{"formula": "Ba(ClO3)2", "sg": "Fdd2", "xc": "r2SCAN", "mean Bader charge (Ba) [e]": 1.74, "mean Bader charge (Cl) [e]": 2.22, "mean Bader charge (O) [e]": -1.03}
{"formula": "Fr2NaAmBr6", "sg": "Fm-3m", "xc": "r2SCAN+rVV10", "magnetic moment [μB/atom]": 0.60}
{"formula": "sodium niobium sulfide NaNbS2", "sg": "P6_3/mmc", "xc": "r2SCAN", "elastic constant (C11) [GPa]": 176, "elastic constant (C12) [GPa]": 54.1, "elastic constant (C13) [GPa]": 37.1, "elastic constant (C33) [GPa]": 148, "elastic constant (C44) [GPa]": 45.9}
{"formula": "YMo2F11", "sg": "Ibam", "xc": "r2SCAN+U", "mean Bader charge (Y) [e]": 2.46, "mean Bader charge (Mo) [e]": 2.69, "mean Bader charge (F) [e]": -0.71}
{"formula": "lithium strontium copper nitride Li2SrCu2N2", "sg": "I4_1/amd", "xc": "r2SCAN shifted to the HSE06 gap", "calculated onset above band gap [eV]": 0.20, "onset of direct absorption at 10 per μm [eV]": 1.31, "direct absorption at 589 nm [per μm]": 20, "efficiency of an ideal solar cell 0.5 μm thick by direct absorption [%]": 25.1}
{"formula": "NiPdAs", "sg": "Pnma", "xc": "r2SCAN", "volume [Å³/atom]": 14.1}
{"formula": "zirconium gold carbide Zr3AuC2", "sg": "P6_3/mmc", "xc": "r2SCAN", "log moment slope with log volume": 4.81, "hydrostatic bulk modulus [GPa]": 168}
{"formula": "TiV3Al2", "sg": "P4/nmm", "xc": "r2SCAN + SOC", "magnetic anisotropy constant [MJ/m³]": -0.15, "magnetic anisotropy energy [meV per magnetic atom]": -0.028}
{"formula": "Mn2Se3S", "sg": "Pm", "xc": "r2SCAN+rVV10", "states at the Fermi level per eV per atom of its element (Mn 3d)": 0.18, "states at the Fermi level per eV per atom of its element (Se 4p)": 0.26, "states at the Fermi level per eV per atom of its element (S 3p)": 0.23}
{"formula": "KV(SO4)2", "sg": "R-3", "xc": "r2SCAN+U", "effective density of valence states at 300 K [per cm³]": 6.7e+20, "distance to the next valence band of its spin [eV]": 0.11, "distance to the valence top of the other spin [eV]": 1.50}
{"formula": "C16H18ClN3O2", "sg": "P-1", "xc": "HSE06", "calculated band gap [eV]": 2.93}
{"formula": "KCuTiTeSe2", "sg": "Cmcm", "xc": "r2SCAN+rVV10", "electrons per atom (filled shells, K 3p)": 6.0, "band centre from the Fermi level (filled shells, K 3p) [eV]": -14.71, "electrons per atom (filled shells, Cu 3d)": 9.7, "band centre from the Fermi level (filled shells, Cu 3d) [eV]": -3.06, "electrons per atom (filled shells, Ti 3d)": 2.7, "band centre from the Fermi level (filled shells, Ti 3d) [eV]": -2.82}
{"formula": "primitive tetragonal DyRh4B4", "xc": "r2SCAN", "elastic constant (C11) [GPa]": 442, "elastic constant (C12) [GPa]": 144, "elastic constant (C13) [GPa]": 154, "elastic constant (C33) [GPa]": 424, "elastic constant (C44) [GPa]": 75.2, "elastic constant (C66) [GPa]": 98.6}
{"formula": "silver nickel fluoride AgNiF3", "sg": "R-3", "xc": "r2SCAN+U", "hole mass (in the ab plane) [m_e]": 5.7, "hole mass (along c) [m_e]": 2.8}
{"formula": "strontium zinc tin sulfide Sr2ZnSnS5", "sg": "Cmc2_1", "xc": "r2SCAN", "mean Bader basin volume (Sr) [Å³]": 18.8, "mean Bader basin volume (Zn) [Å³]": 13.1, "mean Bader basin volume (Sn) [Å³]": 15.1, "mean Bader basin volume (S) [Å³]": 28.8}
{"formula": "Mg2Si", "sg": "P4/nmm", "xc": "r2SCAN", "reflectance (450 nm) [%]": 59, "reflectance (550 nm) [%]": 58, "reflectance (633 nm) [%]": 52, "reflectance (650 nm) [%]": 51}